rSCAN gives CoSnS3 (R3c) (no spin) (remark: doubtful: it includes the strain energy of another functional's geometry) an energy relative to the ferromagnetically initialized state of 309.9 meV per Co atom.

PBEsol predicts that TaNb2CN2 (P3m1, no. 156) (+1.5% biaxial strain parallel to (0001)) has a V/N of 11.1 Å3/atom.

PBEsol predicts that BAlAsBi (P3m1, no. 156) (fixed BAlAsSb cell) has a DOS within ~0.2 eV of E_F of 0.371 states/eV per atom and a mean Fermi velocity ⟨v_F⟩ of 5.504 10⁵ m/s.

PBEsol predicts that ZnMn2O4 (I41/amd) has a highest spin magnetic moment among all atomic sites of 3.527 Bohr magnetons.